DFT results

Formula, System, Theory, Remark, ⁶⁷Zn quadrupole coupling C_Q (eQV_zz/h) [MHz]
non-crystalline InGaZnO4 formed by cooling at 270 kelvin per picosecond, "Zn atom (bonded to 4 O; 2.81 Å from the defect) at an O vacancy holding one H (charge -1; as H on metal; the missing O was bonded to 2 In and 2 Zn; nearest metals Zn at 1.9 Å, In at 2.0 Å, In at 2.5 Å, Zn at 2.8 Å and In at 3.5 Å)", LAK on r²SCAN geometries, "such values missed their lab check; a learned potential made the glass; metals trap two of the electrons, and in HSE06 such forms are almost never as stable as charge +1; includes a lasting rearrangement of the glass", -9.9